Computed values

rev-vdW-DF2 run on CO on Mo(321) finished: shortest bond from adsorbate C to surface Mo = 2.06 Å, shortest bond from adsorbate O to surface Mo = 2.12 Å, C-O bond length within the adsorbate = 1.29 Å